Computed values

α-cristobalite SiO2(101) with 4.9 Q3 silanols (single Si-OH) per nm², reaction O-Co(C5H5)* + MeOH → O-Co(OMe)* + CpH (co-reactant's ligand exchange; following O-H* + CoCp2 → O-Co(C5H5)* + CpH; the grafted Co is bonded to one O and one OH of the surface), 1.63 nm² supercell / rev-vdW-DF2//r2SCAN+rVV10 (remark: r2SCAN+rVV10 missed its lab check on barriers; a spin crossing wasn't calculated; its electronic state is in doubt; the reference surface isn't in its lowest form; the reference surface relaxed to a lower form) / activation energy from the adsorbed state 1.61 eV / overall barrier height, largest energy difference between any state and a later, higher one, counting desorption 1.87 eV